Calculated properties

| formula | case | functional | remark | initial-state ΔBE(Zn 1s) vs. the Zn mean in the defect-free film [eV] | ΔEB(Zn 1s, initial state) with respect to the same site in the defect-free cell [eV] |
|---|---|---|---|---|---|
| am-InGaZnO4 | Zn atom (bonded to 4 O; 3.15 Å from the defect) at an O vacancy (charge +2; the missing O was bonded to 2 In and 2 Zn; nearest metals Zn at 2.0 Å, In at 2.2 Å, In at 2.5 Å, Zn at 2.6 Å and Ga at 3.1 Å) | r2SCAN meta-GGA | not checked against measurements; a learned potential made the glass; includes a lasting rearrangement of the glass; without the cell's charged background, about 0.2 eV higher per unit of positive charge; with the core hole its sign may differ | 0.19 | 0.41 |